[HSE] V3SnO8 (space group P2), (100) in-plane biaxial strain of +1.5%: magnetic moment per atom = 0.25 μB per atom